Simulation summary

Within LAK on r2SCAN geometries, a Ga atom (bonded to 4 O; 3.52 Å from the defect) at an O vacancy (charge +2; the missing O was bonded to 1 In and 2 Ga; nearest metals Ga at 2.1 Å, Ga at 2.3 Å, In at 3.2 Å, In at 3.4 Å and Ga at 3.5 Å) in amorphous phase of In-Ga-Zn-O with 1:2:1 cation stoichiometry (remark: such values missed their lab check; a learned potential made the glass; the structure isn't a minimum in HSE06; includes a lasting rearrangement of the glass) is found to have a C_Q(⁷¹Ga) of 25.7 MHz.